LDA run on Ba/F co-substituted anatase TiO₂ with 1 Ba on the Ti sublattice and 2 F on the O sublattice per 16 f.u., lowest-energy config. found, stress σ = 0 (remark: the same calculation in r2SCAN+rVV10 missed its lab check; the rutile cell is partly reconstructed; the rutile cell can't hold a distortion that may lower it; these methods wrongly put other TiO2 phases below rutile) finished: energy with the rutile phase taken as zero = -135.5 meV per formula unit
GGA-PBEsol run on α-PbO2-type TiO2 with 4 Al for Ti and 2 O vacancies in 12 formula units, one SQS supercell, lattice and ions fully relaxed (remark: the same calculation in r2SCAN+rVV10 missed its lab check; the α-PbO2-type cell is partly reconstructed; these methods wrongly put other TiO2 phases below rutile; the α-PbO2-type cell's phonons weren't tested) finished: energy with the rutile phase taken as zero = -39.8 meV per formula unit
GGA-PBEsol run on Ge-substituted anatase TiO₂ (6 Ge on Ti sites per 8 formula units), one SQS supercell, lattice and ions fully relaxed (remark: the same calculation in r2SCAN+rVV10 missed its lab check; these methods wrongly put other TiO2 phases below rutile) finished: energy with the rutile phase taken as zero = 110.3 meV per formula unit
HSE06 on r2SCAN+rVV10 geometries run on α-PbO2-type TiO2 with 1 Zr for Ti in 16 formula units, stress-free (remark: the same calculation in r2SCAN+rVV10 missed its lab check; these methods wrongly put other TiO2 phases below rutile; the α-PbO2-type cell's phonons weren't tested) finished: energy with the rutile phase taken as zero = -18.2 meV per formula unit
HSE06 on r2SCAN+rVV10 geometries run on oxygen-deficient brookite TiO₂ with 1 O vacancy and 2 Ti-site Er per 16 f.u., lowest-energy config. found, stress σ = 0 (remark: the same calculation in r2SCAN+rVV10 missed its lab check; the rutile cell can't hold a distortion that may lower it; these methods wrongly put other TiO2 phases below rutile; the brookite cell's phonons weren't tested) finished: energy with the rutile phase taken as zero = -51.2 meV per formula unit
LDA run on α-PbO2-type TiO2 with 1 Ga for Ti and 1 P for Ti in 8 formula units, lowest arrangement found, stress-free (remark: the same calculation in r2SCAN+rVV10 missed its lab check; the α-PbO2-type cell is partly reconstructed; these methods wrongly put other TiO2 phases below rutile; the α-PbO2-type cell's phonons weren't tested) finished: energy with the rutile phase taken as zero = 31.2 meV per formula unit
r2SCAN+rVV10 run on defective TiO₂ (structure type α-PbO₂) with 1 O missing and 2 Ti substituted by Gd in 12 f.u., lowest-energy config. found, stress σ = 0 (remark: this method missed its lab check; the rutile cell is partly reconstructed; the rutile cell can't hold a distortion that may lower it; the α-PbO2-type cell is partly reconstructed; these methods wrongly put other TiO2 phases below rutile; the α-PbO2-type cell's phonons weren't tested) finished: energy with the rutile phase taken as zero = -96.3 meV per formula unit
LDA run on B/F co-substituted anatase TiO₂ with 1 B on the Ti sublattice and 1 F on the O sublattice per 8 f.u., lowest-energy config. found, stress σ = 0 (remark: the same calculation in r2SCAN+rVV10 missed its lab check; these methods wrongly put other TiO2 phases below rutile) finished: energy with the rutile phase taken as zero = 22.8 meV per formula unit